Simulation summary

TASK on r2SCAN geometries run on 3C-SiC (F-43m) with Al on 6.25% of the C sites (3.0×10²¹ cm⁻³), periodic array of neutral dopants, at the undoped r2SCAN lattice, no spin-orbit coupling (remark: not checked against measurements; its carriers are neither clearly free nor bound; the valence band edge is ill-defined) finished: computed mean energy of the lowest majority-spin impurity band in the gap (above the valence band edge) = 0.78 eV, computed bottom of the lowest majority-spin impurity band in the gap (above the valence band edge) = 0.57 eV, computed top of the lowest majority-spin impurity band in the gap (above the valence band edge) = 1.50 eV, electron filling of the lowest-lying majority-spin impurity band within the bandgap = 100 %, share on Al of the lowest majority-spin impurity band in the gap = 21 %, share on Al's neighbors of the lowest majority-spin impurity band in the gap = 33 %
DFT (r2SCAN) run on GaN (gallium mononitride) (P63mc), Ti_Ga at the (0001) I2 stacking fault, q = +1 (remark: not checked against measurements) finished: dopant segregation energy at the site closest to the fault plane, taken from the side of the polar fault with the lower dopant energy, negative values meaning segregation is favored = 0.158 eV, minimum segregation energy over sites near the planar fault, for the side of the polar fault on which the defect has the lower energy, negative if bound to the fault = 0.006 eV
RPBE run on Σ37 (610)[001] symmetric tilt grain boundary in fcc Ag (remark: not checked against measurements) finished: W_sep = 0.90 J m⁻²
r2SCAN on r2SCAN+rVV10 geometries run on dried a-SiO2 with strained, exposed Si atoms and 1.4 free OH groups per nm², reacted butanal (inserted into a surface Si-O bond), adsorbed at an areal density of 0.69/nm² (remark: one small patch, and a learned potential made the glass; the surface is metastable, as it has a lower form; other products may be lower) finished: vacuum-level shift upon adsorption (vs. the adsorbate-free surface) = -0.27 eV
r2SCAN with HSE06 band edges run on ZrO2 (zirconium(IV) oxide) (Pca21), B atom occupying a Zr lattice site (remark: the carriers may be the host's own; a charge may not be stable; the host's gap may be too narrow; the carriers probably lie mostly on the host's atoms; this method missed its lab check) finished: (+3/+2) defect level above the top of the valence band = 0.50 eV, (+3/+2) defect level below the bottom of the conduction band = 5.00 eV
r2SCAN + Boltzmann transport with a constant mean free path run on cubic nickel diphosphide, at the r2SCAN equilibrium geometry (remark: not checked against measurements; its Fermi surface is small, so slight doping could change this greatly; it has a gap, or nearly one, in some functional, so may be no metal) finished: Δρ⊥/ρ0 (orbital, averaged over three axes, Bλ = 100 T·nm) = 4.5 %, Δρ⊥/ρ0 (orbital, averaged over three axes, Bλ = 1000 T·nm) = 280 %, orbital Δρ/ρ (B ∥ I, three-axis average, Bℓ = 100 T nm) = 0.17 %, orbital Δρ/ρ (B ∥ I, three-axis average, Bℓ = 1000 T nm) = 1.1 %
ωB97M-V//ωB97X-D3(BJ) run on ion-pair process e⁻ + AlCl3(PH3) → [AlCl3]⁻ + [PH3]⁺ + e⁻ (gas phase) (remark: not checked against measurements) finished: thermochemical threshold at 0 K = 9.34 eV
DFT (r2SCAN) run on InGaZnO4 (amorphous), O atom (bonded to 1 In, 1 Ga and 1 Zn; 3.53 Å from the defect) at an O vacancy (charge 0; the missing O was bonded to 1 Ga and 2 Zn; nearest metals Zn at 1.8 Å, Zn at 2.4 Å, Ga at 3.5 Å, Zn at 3.6 Å and Zn at 3.6 Å) (remark: not checked against measurements; a learned potential made the glass; it may ionize in a larger cell; includes a lasting rearrangement of the glass; with the core hole its sign may differ) finished: O 1s BE shift (initial state only) vs. mean O BE of the defect-free film = 0.12 eV, change in the atom's initial-state O 1s binding energy on introducing the defect = -0.15 eV
rev-vdW-DF2//r2SCAN+rVV10 run on hydroxylated β-Ga2O3 substrate, (010) face, OH site density 5.8 nm^-2 (terminal) and 5.8 nm^-2 (bridging), reaction O-H* + TiCl4 → O-TiCl3* + HCl (first ligand exchange), surface supercell of 1.37 nm² (remark: not checked against measurements; other bonds change too) finished: energy change on going from the separated reactants to the separated products = -0.72 eV, ΔE_rxn from the separated reactants to the adsorbed products, prior to desorption = -1.16 eV, E_des of the gaseous product = 0.44 eV
optB88-vdW//rev-vdW-DF2 run on MoO2Br on tetragonal MoSi2(112) with Si termination (remark: the same calculation in rev-vdW-DF2 missed its lab check; the surface itself rearranges) finished: E_ads (negative if bound) = -4.85 eV, E_form using solid Mo and HBr, H2O and H2 gases as references = -3.45 eV
HSE06 ΔSCF run on a-HfO2 on a-In3GaZn2O8, O atom (bonded to 1 Ga at 1.91 Å, 1 In at 2.16 Å and 1 Hf at 2.27 Å; 2.9 Å from the defect's centre; 2.1 Å into the amorphous In3GaZn2O8 from the interface) at N on O's site with added H (charge 0; 2.4 Å into the amorphous In3GaZn2O8 from the interface) in a stack (remark: atoms' shifts narrowly missed their lab check; one small model of the interface; a lower structure may be missing) finished: O 1s core-level shift with respect to the mean binding energy in the interior of a-In3GaZn2O8 without the defect = -0.17 eV
DFT (PBEsol) run on single adatom of Ru on Mo(110) with one quarter of its top-layer sites taken by Co (remark: not checked against measurements; the added element's arrangement is assumed) finished: lowest-barrier direction's hop activation energy = 0.895 eV, exchange-mechanism migration barrier of the adatom at the surface = 0.730 eV